{"compound": "InKTe₂", "space_group": "I4/mcm, no. 140", "system": "(110) slab", "method": "r2SCAN+rVV10", "ionisation potential from a semi-local functional [eV]": 3.45, "E_vac − E_CBM (semilocal DFT) [eV]": 2.16}
{"compound": "AlLu₂Ni₂", "space_group": "Immm, no. 71", "method": "r2SCAN+rVV10", "G [GPa]": 47, "Young's modulus [GPa]": 124}
{"compound": "AsO₅V", "space_group": "P2₁/c, no. 14", "method": "r2SCAN, on the structure from r2SCAN", "ε_∞ (r2SCAN)": 4.18}
{"compound": "AgInTe₄Zn₂", "space_group": "I-4, no. 82", "method": "r2SCAN+rVV10", "volumetric mass density [g/cc]": 5.85, "cohesive energy of the solid [eV atom⁻¹]": 2.80}
{"compound": "AgHg2InSe4", "space_group": "Cm", "system": "(20-1) surface", "method": "r2SCAN", "remark": "on the second side of (20−1), next to Hg and Se", "r2SCAN E_act for surface dissociation of H₂ (gas-phase initial state) [eV]": 0.848, "H₂ dissociated-state energy with the fragments next to each other (r2SCAN meta-GGA) [eV]": 0.21, "H₂ dissociation TS energy (r2SCAN) [eV]": 0.85}
{"compound": "As₁₆Be₁₆P₁₆PbSi₁₅", "space_group": "P1, no. 1", "method": "r2SCANh", "magnetization M [μB per atom]": 0.0}
{"compound": "Os₃RuSm₂", "space_group": "P6₃/mmc, no. 194", "method": "r2SCAN", "formation energy from the elements [eV atom⁻¹]": -0.2}
{"compound": "B₆Nb₃Ta₂", "space_group": "Cmmm, no. 65", "method": "r2SCAN", "volumetric mass density [g/cc]": 9.92, "energy relative to competing phases [meV/atom]": 1, "cohesive energy of the solid [eV atom⁻¹]": 7.40, "electronic density of states at the Fermi level N(E_F) [per eV per atom]": 0.24}
{"compound": "MnNb₃₆Si₂₃", "space_group": "Pmm2, no. 25", "method": "PBEsol", "volumetric mass density [g/cc]": 7.18, "energy relative to competing phases [meV/atom]": 44, "electronic density of states at the Fermi level N(E_F) [per eV per atom]": 0.61}
{"compound": "MoTa₂Ti", "space_group": "F-43m, no. 216", "system": "(110) slab", "method": "r2SCAN", "remark": "on (110), with the saddle 0.78 eV below the gas", "r2SCAN E_act for surface dissociation of H₂O (gas-phase initial state) [eV]": 0.00}
{"compound": "Bi₂Pt₃S₂", "space_group": "I2₁3, no. 199", "method": "HSE06", "calculated E_g [eV]": 0.0}
{"compound": "BeMgP₄Sn₂", "space_group": "I-4, no. 82", "system": "(121) slab", "method": "r2SCAN", "surface formation energy [J/m²]": 0.9}